First-principles data

Within DFT-r2SCAN, Sc on Mg's site in MgO in Fm-3m (charge +1) is found to have a displacement of Sc from the lattice site of 0.00 Å.

Within DFT-r2SCAN, Sc substituting for In in InP (charge-neutral) is found to have a displacement of Sc from the lattice site of 0.01 Å.